When CuAl (Cmcm) is calculated with r²SCAN, the spectral extent of optical hyperbolicity is 0.00 eV and the mean imaginary dielectric constant ε₂ due to interband transitions at wavelengths of 800 to 2500 nm is 27.
When Mg5Ni6Ge (Immm) is calculated with r²SCAN, the spectral extent of optical hyperbolicity is 0.00 eV and the mean imaginary dielectric constant ε₂ due to interband transitions at wavelengths of 800 to 2500 nm is 24.
We ran r²SCAN on Ca3Au2Zn3 (Cmcm) and found that its spectral extent of optical hyperbolicity is 0.00 eV and its mean imaginary dielectric constant ε₂ due to interband transitions at wavelengths of 800 to 2500 nm is 47.
We ran r²SCAN on Sc3Mg2Ru (P4/mmm) and found that its spectral extent of optical hyperbolicity is 0.00 eV and its mean imaginary dielectric constant ε₂ due to interband transitions at wavelengths of 800 to 2500 nm is 36.
We ran r²SCAN on LaInGa2 (P4/mmm) and found that its spectral extent of optical hyperbolicity is 0.00 eV and its mean imaginary dielectric constant ε₂ due to interband transitions at wavelengths of 800 to 2500 nm is 40.
We ran r²SCAN on NiPt2Sn4 (R-3m) and found that its spectral extent of optical hyperbolicity is 0.00 eV and its mean imaginary dielectric constant ε₂ due to interband transitions at wavelengths of 800 to 2500 nm is 27.
When LaSc5Al4 (P4/mmm) is calculated with r²SCAN, the spectral extent of optical hyperbolicity is 0.00 eV and the mean imaginary dielectric constant ε₂ due to interband transitions at wavelengths of 800 to 2500 nm is 34.
We ran r²SCAN on AgZn5Al (C2/c) and found that its spectral extent of optical hyperbolicity is 0.00 eV and its mean imaginary dielectric constant ε₂ due to interband transitions at wavelengths of 800 to 2500 nm is 55.
We ran r²SCAN on Zr2AgAl (Pmmm) and found that its spectral extent of optical hyperbolicity is 0.00 eV and its mean imaginary dielectric constant ε₂ due to interband transitions at wavelengths of 800 to 2500 nm is 30.
When Hf2MoGa5 (I4/mmm) is calculated with r²SCAN, the spectral extent of optical hyperbolicity is 0.00 eV and the mean imaginary dielectric constant ε₂ due to interband transitions at wavelengths of 800 to 2500 nm is 39.
We ran r²SCAN on MgAg6Zn12 (R-3m) and found that its spectral extent of optical hyperbolicity is 0.00 eV and its mean imaginary dielectric constant ε₂ due to interband transitions at wavelengths of 800 to 2500 nm is 43.
We ran r²SCAN on Y2Rh4In3 (Cmce) and found that its spectral extent of optical hyperbolicity is 0.00 eV and its mean imaginary dielectric constant ε₂ due to interband transitions at wavelengths of 800 to 2500 nm is 46.
We ran r²SCAN on Sc2CrCo3 (P63/mmc) and found that its spectral extent of optical hyperbolicity is 0.00 eV and its mean imaginary dielectric constant ε₂ due to interband transitions at wavelengths of 800 to 2500 nm is 45.
When ordered BaAu2Ge1.5Si0.5 (P-4m2) is calculated with r²SCAN, the spectral extent of optical hyperbolicity is 0.00 eV and the mean imaginary dielectric constant ε₂ due to interband transitions at wavelengths of 800 to 2500 nm is 27.
When Ca5PdAg2 (Pbam) is calculated with r²SCAN, the spectral extent of optical hyperbolicity is 0.00 eV and the mean imaginary dielectric constant ε₂ due to interband transitions at wavelengths of 800 to 2500 nm is 37.
When SrNi2IrGa4 (R-3m) is calculated with r²SCAN, the spectral extent of optical hyperbolicity is 0.00 eV and the mean imaginary dielectric constant ε₂ due to interband transitions at wavelengths of 800 to 2500 nm is 23.
We ran r²SCAN on TaV2Rh (P42/mmc) and found that its spectral extent of optical hyperbolicity is 0.00 eV and its mean imaginary dielectric constant ε₂ due to interband transitions at wavelengths of 800 to 2500 nm is 68.
We ran r²SCAN on hexagonal Ni2Si and found that its spectral extent of optical hyperbolicity is 0.08 eV and its mean imaginary dielectric constant ε₂ due to interband transitions at wavelengths of 800 to 2500 nm is 19.
When RhInGa (P-62m) is calculated with r²SCAN, the spectral extent of optical hyperbolicity is 0.00 eV and the mean imaginary dielectric constant ε₂ due to interband transitions at wavelengths of 800 to 2500 nm is 44.
We ran r²SCAN on Ca5Pt4Au (P4/mmm) and found that its spectral extent of optical hyperbolicity is 0.00 eV and its mean imaginary dielectric constant ε₂ due to interband transitions at wavelengths of 800 to 2500 nm is 39.
We ran r²SCAN+rVV10 on HfZrBi4 (P2/m) and found that its spectral extent of optical hyperbolicity is 0.30 eV and its mean imaginary dielectric constant ε₂ due to interband transitions at wavelengths of 800 to 2500 nm is 19.
We ran r²SCAN on TiSbS2 (C2/c) and found that its spectral extent of optical hyperbolicity is 0.00 eV and its mean imaginary dielectric constant ε₂ due to interband transitions at wavelengths of 800 to 2500 nm is 24.
We ran r²SCAN on Mg3In7 (C2/m) and found that its spectral extent of optical hyperbolicity is 0.00 eV and its mean imaginary dielectric constant ε₂ due to interband transitions at wavelengths of 800 to 2500 nm is 85.
When HfZrSb (I4/mmm) is calculated with r²SCAN, the spectral extent of optical hyperbolicity is 0.00 eV and the mean imaginary dielectric constant ε₂ due to interband transitions at wavelengths of 800 to 2500 nm is 30.